DFT results

| compound | symmetry | theory | remark | total-energy difference E − E_Pnnm [meV/atom] |
|---|---|---|---|---|
| InS (indium monosulfide) | R3̄m, no. 166 | optB88-vdW | doubtful: it includes the strain energy of another functional's geometry | 14.59 |
| pyrite-type MgSe₂ | - | r2SCAN+rVV10 | - | -44.11 |